Simulation summary

monoclinic ZrO₂ [P2₁/c], oxygen divacancy, charge -1, spin 1/2, on the O site with 4 Zr at a mean 2.21 Å and the O site with 4 Zr at a mean 2.21 Å, about Ci symmetry, nucleus: Zr with 7 O at 2.05 to 2.28 Å, 4.07 Å from the atom with the most spin, mean of 2 alike; PBEsol on HSE06 geometries (remark: hardly checked against measurements for such a metal; the orbital term is left out, and may be large; the isotropic part lacks core polarization); axial ⁹¹Zr hyperfine coupling b (A∥ = a + 2b): 0.12 MHz
zinc-blende AlAs [F-43m], vacancy of Al next to a vacancy of As, charge -2, atom: Al with 3 As at 2.48 to 2.50 Å, 2.2 Å from the defect; r2SCAN meta-GGA (remark: the vacancy's electrons may be shared out unevenly); Bader charge of Al (ground state): 1.47 e; change in the Bader charge of Al (from the perfect crystal): -0.52 e
the reaction Mo(PF2)(PF3)* → Mo(PF2)* + PF3* on Mo(110); RPBE//rev-vdW-DF2 (remark: this method puts whole depositions too far uphill); reaction energy (each species adsorbed separately): 0.28 eV
antipolar o-Hf₀.₅Zr₀.₅O₂ (010) film (Pbca, freestanding, 2 cation layers thick), clean slab, Hf and Zr on alternating planes, indexed to a 10.0 × 5.2 × 5.1 Å bulk cell; HSE06 on r2SCAN+rVV10 geometries (remark: not checked against measurements; the film left that phase as it relaxed, and what it became depends on the search; the k-mesh can miss a band edge); ionisation energy (face with the higher vacuum level): 9.01 eV; ionisation energy (face with the lower vacuum level): 8.98 eV; electron affinity (face with the higher vacuum level): 3.68 eV; electron affinity (face with the lower vacuum level): 3.64 eV; theoretical band gap (counting any surface states): 5.3 eV
Si(100)-(2×1) slab with one H per dimer atom, after 1.7 HCl molecules per nm² are adsorbed, removal of one surface atom as SiH2(g), simulation cell with a 1.18 nm² cross-section parallel to the surface; RPBE//r2SCAN+rVV10 (remark: not checked against measurements; a rebuilt layer, which a real surface needn't reach; an upper bound); removal energy (at the easiest site found, with any ligands taken from the surface): 3.78 eV
O vacancy with 2 of its neighboring O swapped for 2 N, near the a-SiO₂/a-InGaZnO₄ interface, 1.2 Å deep in a-InGaZnO₄, measured from interface 2; HSE06 hybrid DFT (remark: one site in one model); net spin moment (charge state +1): 1 μB; largest Hirshfeld spin of one atom, on N (charge state +1): 0.83 μB
wurtzite AlN [P63mc], Y on Al's site next to a vacancy of Al, net spin 2 μB at charge -1 and 1 μB at charge -2, in a metastable form at charge -2; HISS (remark: such values missed their lab check); vertical emission energy if radiative (electron capture at charge -1): 2.79 eV; vertical photoionization energy (electron release from charge -2): 4.62 eV; vertical emission energy if radiative (hole capture at charge -2): 1.99 eV; vertical photoionization energy (hole release from charge -1): 3.83 eV
clean (001) face of HfO₂ in the monoclinic phase, surface Hf atom (bonded to 4 O, and to O of the adsorbate; 0.8 Å below the adsorbate-free surface's top heavy atom) beside reacted MeOH (split into CH3O (on Hf) and H (on O)), coverage = 0.95/nm2; r2SCAN ΔSCF on r2SCAN+rVV10 geometries (remark: its lab check passed, but had no case like this; the surface is metastable, as it has a lower form; its calibration, in a metal, may not carry over; other products may be lower; less sure for a transition metal in a compound); core-level Hf 4f7/2 binding energy (from the vacuum level of the adsorbate-free surface, calibrated to one measured line): 21.77 eV
Ru(0001) surface with a monolayer of hydrogen adsorbed at fcc hollow sites, C atom (in C9H24NO3Si, which has no bond to the surface; bonded to 2 H and 2 C) of reacted (3-aminopropyl)triethoxysilane (turned into C9H24NO3Si (with H from the slab, with no bond to the surface)), coverage = 0.63/nm2; r2SCAN ΔSCF on r2SCAN+rVV10 geometries (remark: not checked against measurements; other products may be lower; the hole is probably overscreened in this small cell); core-level C 1s binding-energy shift (relative to C bonded to 2 H and 2 C in gaseous APTES, after adding the adsorbate-free surface's work function): 0.94 eV; final-state (screening) part of the C 1s shift (relative to C bonded to 2 H and 2 C in gaseous APTES, after adding the adsorbate-free surface's work function): -1.29 eV
amorphous In-Zn oxide (In:Zn = 2:1), In atom (neighbours O at 2.07, 2.07, 2.20, 2.23, 2.35 and 2.38 Å; nearest metal Zn at 3.21 Å; 2.74 Å from the defect) at interstitial H (charge +1; as a hydroxyl; nearest metals In at 2.6 Å, Zn at 2.6 Å, In at 2.7 Å, In at 3.1 Å and In at 3.2 Å); r2SCAN meta-GGA (remark: such values missed their lab check, which had only other elements; a learned potential made the glass; includes a lasting rearrangement of the glass); quadrupole coupling C_Q of ¹¹⁵In: -316 MHz; field-gradient asymmetry η: 0.62
polar orthorhombic HfO₂ (space group Pca2_1) with 3.12% of the cations replaced by Lu and 3.12% by Nb, σ = 0, one Hf₃₀LuNbO₆₄ SQS supercell, coherent polarization reversal with polar/spacer layer exchange; r2SCAN+rVV10 (remark: not checked against measurements); energy of the reversed state relative to the start, with the dopants left in place: 0.3 meV per formula unit; spontaneous polarization (half the charge switched along c): 53.9 μC/cm²
HfO2 on In-terminated InAs(001), mean line of the regular In atoms inside the InAs in a stack; PBEsol ΔSCF on HSE06 geometries (remark: one small model of the interface); difference of the In 3d binding energy from that of gaseous InCl3 (the solid's counted from the valence band maximum of InAs, and the gas's from the vacuum level): -9.03 eV
reaction Ta((CH3)3CN)(N(CH3)2)(NH)* → Ta((CH3)3CN)(N(CH3)2)* + NH* on N-terminated ε-TaN(10-11); harmonic transition-state theory on r2SCAN+rVV10//rev-vdW-DF2 (remark: the same calculation in rev-vdW-DF2 missed its lab check on barriers); log10 of the forward rate constant in s⁻¹ (200 °C): 0.9; log10 of the forward rate constant in s⁻¹ (300 °C): 2.9; log10 of the forward rate constant in s⁻¹ (400 °C): 4.4; log10 of the backward rate constant in s⁻¹ (300 °C, per site at unit coverages): 5.0
Si–Sn pair (neutral atoms, isolated), lowest electronic state found, relative to the separated-atom limit; scalar-relativistic PBE0 (remark: not checked against measurements; the basis may hold a barely bound electron too tightly); interaction energy (0.45 Å apart): 1770.6 eV
substitutional F on the Ti site 1.3 Å below the Si-terminated C49-TiSi₂(021) surface, axes a < c < b, F relaxes off the site; rev-vdW-DF2 (remark: this method missed its lab check on pure metals; the real surface would probably be partly covered by its own adatoms; a host atom moved far off its site; metastable, as the impurity lies lower away from the site); substitution energy (F taken from gaseous HF minus ½ H2, Ti returned to solid Ti): 2.35 eV; segregation energy (from the like site 4.5 Å deep, negative if this site is favored): -1.65 eV
propene adsorbed on α-cristobalite SiO2(101) with 4.9 single silanols per nm², molecularly adsorbed at 0.61 per nm²; r2SCAN+rVV10; shortest nonbonded distance from adsorbate C to surface H: 2.18 Å
gas-phase reaction TaH(NMe2)4 → Ta(NMe2)3 + HNMe2; transition-state theory on PBE0-D3(BJ) (remark: not checked against measurements; the saddle lies below the separated products); log10 of the high-pressure rate constant in s⁻¹ (200 °C): -8.5; log10 of the high-pressure rate constant in s⁻¹ (300 °C): -4.6; log10 of the high-pressure rate constant in s⁻¹ (400 °C): -2.0
gaseous SeCl(OEt), name: chloro(ethoxo)selenium; ωB97M-V//ωB97X-D3(BJ); Se 4p share of the orbital emptied by vertical ionization: 76 %; Cl 3p share of the orbital emptied by vertical ionization: 16 %; O 2p share of the orbital emptied by vertical ionization: 6 %; root-mean-square radius of the orbital emptied by vertical ionization: 1.6 Å
amorphous InGaZnO4, In atom (neighbours O at 2.04, 2.08, 2.11, 2.14 and 2.19 Å; nearest metal Ga at 2.93 Å; 3.88 Å from the defect) at an O vacancy (charge +2; the missing O was bonded to 1 In and 2 Ga; nearest metals In at 2.1 Å, Ga at 2.6 Å, Ga at 2.7 Å, Ga at 2.8 Å and Zn at 3.0 Å); HSE06 ΔSCF on r2SCAN geometries (remark: not checked against measurements; a learned potential made the glass; includes a lasting rearrangement of the glass; without the cell's charged background, about 0.2 eV higher per unit of positive charge); core-level In 3d binding-energy shift (relative to its element's mean in the defect-free film): -0.15 eV
gas-phase dissociative electron attachment e⁻ + MoO2MeCl → MoO2Cl + CH3⁻; PBE0-D3(BJ)//ωB97X-D3(BJ) (remark: not checked against measurements); thermochemical threshold energy at 0 K: 3.02 eV
step in which adsorbed TiI₄ and adsorbed AlI₂ react to give adsorbed AlI₃ and adsorbed TiI₃ on Al-terminated Al₃Ti(110); harmonic transition-state theory on optB88-vdW//rev-vdW-DF2 (remark: the same calculation in rev-vdW-DF2 missed its lab check on barriers; close to its periodic image, so may depend on the cell's size; further bonds break past the saddle); log10 of the forward rate constant in s⁻¹ (200 °C, per site at unit coverages): 9.9; log10 of the forward rate constant in s⁻¹ (300 °C, per site at unit coverages): 10.4; log10 of the forward rate constant in s⁻¹ (400 °C, per site at unit coverages): 10.7; log10 of the backward rate constant in s⁻¹ (300 °C, per site at unit coverages): 9.4
gas-phase reaction WF6 + Si(OCH3)(OSiH3)3 → W(OSi(OSiH3)3)F5 + CH3F, second reactant: a molecular model of a methoxy group; surface modeled: silica; transition-state theory with Eckart tunneling on r2SCAN-D4//ωB97X-D3(BJ) (remark: not checked against measurements); log10 of the rate constant in cm³ molecule⁻¹ s⁻¹ (100 °C, high-pressure limit): -45.2; log10 of the rate constant in cm³ molecule⁻¹ s⁻¹ (200 °C, high-pressure limit): -39.0; log10 of the rate constant in cm³ molecule⁻¹ s⁻¹ (300 °C, high-pressure limit): -34.9; log10 of the rate constant in cm³ molecule⁻¹ s⁻¹ (400 °C, high-pressure limit): -32.0
Ca–Xe pair (neutral atoms, isolated), lowest electronic state found, positive when Xe carries the partial positive charge; scalar-relativistic r2SCAN; dipole moment (3.25 Å apart): 3.19 D; dipole moment (3.5 Å apart): 2.51 D; dipole moment (3.75 Å apart): 1.85 D; dipole moment (4 Å apart): 1.29 D; dipole moment (4.4 Å apart): 0.64 D
N on O's site in amorphous In-Ga-Zn oxide (In:Ga:Zn = 4:1:1), at an O site originally bonded to In at 2.14 Å, In at 2.18 Å, In at 2.24 Å, In at 2.40 Å, Fermi level at the conduction band minimum, against ½N2 and ½O2; HISS (remark: a learned potential made the glass; not checked against measurements, and a related check on crystals missed; a single hole may be bound too weakly; one site in one model); formation energy (charge 0): 4.95 eV
diffusion of the Si self-interstitial along the coincidence interface of Si-terminated CoSi2(111) with Ta-terminated WC-type TaN(0001), periodic interface cell with 7:12 surface cells, 10.9° between the lattices, TaN strain -2.2% × -2.2%; r2SCAN meta-GGA (remark: this method missed its lab check; an idealized interface; may depend on the cell's width); migration barrier (along [-101]): 1.90 eV; migration barrier (along [1-21]): 1.90 eV
zinc-blende AlP [F-43m], Ti on Al's site, charge +1, no free-carrier scattering; HSE06 (partly with r2SCAN force constants) + T-matrix and Boltzmann transport (remark: the same calculation in r2SCAN missed its lab check on dopants that give free carriers; the defect's scattering is probably a little low); threshold defect concentration (lowering the lattice thermal conductivity at 300 K by 10%): 1.1e+19 cm⁻³; threshold defect concentration (lowering the lattice thermal conductivity at 300 K by 50%): 1.4e+20 cm⁻³
B–Te pair (neutral atoms, isolated), collision: head-on, energy: CM frame, electronic state: lowest found; scalar-relativistic Hartree-Fock (remark: not checked against measurements); distance of closest approach (at 1000 eV): 0.4073 Å; distance of closest approach (at 3000 eV): 0.2564 Å
pristine W(110), reaction HfCl4 → HfCl3* + Cl* at a full inhibitor layer of benzenethiol (bound by PhSH → C6H5* + S* + ½ H2; 2.0 per nm²), A = 1.48 nm², P = 10 Pa; transition-state theory on r2SCAN+rVV10 (remark: not checked against measurements; the product can fall back, so it assumes a further step that takes 1 s; with estimated vibrations); log10 of the net rate per site in s⁻¹, ignoring competing reactions (150 °C): -0.3; log10 of the net rate per site in s⁻¹, ignoring competing reactions (250 °C): -2.3; log10 of the net rate per site in s⁻¹, ignoring competing reactions (350 °C): -4.1
reaction Ti(CH3CH(CH2)CH3)Cl3* + H* → TiCl3* + CH3CH(CH3)CH3* on Al-terminated γ-TiAl(110); harmonic transition-state theory on r2SCAN+rVV10//rev-vdW-DF2 (remark: the same calculation in rev-vdW-DF2 missed its lab check on barriers; the energy of spin polarization is rev-vdW-DF2's; a much lower path may exist; the slab's lower magnetic state isn't used); log10 of the backward rate constant in s⁻¹ (300 °C, per site at unit coverages): 2.1
gas-phase reaction GaH2(iPr) → GaH2 + iPr; r2SCAN-D4//PBE0-D3(BJ) (remark: not checked against measurements); bond dissociation enthalpy at 298 K: 248.7 kJ/mol
the reaction Ti(N(CH3)2)2(NH3)Cl* → Ti(N(CH3)2)2Cl* + NH3* on N/Ti-terminated TiN(100); r2SCAN+rVV10//rev-vdW-DF2 (remark: the same calculation in rev-vdW-DF2 missed its lab check; no saddle was found on the path); energy of the proposed path's top above the adsorbed reactant: 0.44 eV
the gas-phase reaction SiMe3(nPr) → SiMe3 + nPr; ωB97M-V//PBE0-D3(BJ); bond dissociation enthalpy at 298 K: 378.8 kJ/mol; Gibbs energy of reaction at 298 K and 1 bar: 322 kJ/mol; Gibbs energy of reaction at 500 K and 1 bar: 282 kJ/mol; Gibbs energy of reaction at 700 K and 1 bar: 242 kJ/mol